Simulation summary

[r²SCAN] tetragonal Sc14HfIn in #123: volume = 24 Å³/atom